DFT results

We ran PBE+D3(BJ) on Sc2Te2ClI in #156 and found that its formation energy is -1.47 eV/atom.
We ran AM05 on Co5Pd3Si2Ge2 in #25 (remark: doubtful: it includes the strain energy of another functional's geometry) and found that its formation energy is -0.35 eV/atom.